Calculated properties

Calculations on adsorbed atomic H on the (0001) surface of Ru (space group P6_3/mmc, hexagonal) (stepped (01-19), unreconstructed, step type: A (close-packed, square microfacet), step sequence: alternating A/B, avg. terrace width: 10.5 Å, H line density: 1 per 8.1 Å of step, H site: step, bonded neighbors: 2 Ru (step edge)) with RPBE on rescaled PBEsol geometries (remark: not checked against measurements) yield a ΔE vs. lowest-energy terrace site of -0.01 eV.

Calculations on adsorbed atomic F on the (100) surface of Cu (space group Fm-3m, cubic) (unreconstructed vicinal (9 -1 1) surface, steps along [011], terrace width 11.4 Å, one F per 7.6 Å of step length, F at a mid-terrace site coordinated to 2 terrace Cu) with PBEsol (remark: not checked against measurements) yield a ΔE vs. lowest-energy terrace site of 0.00 eV.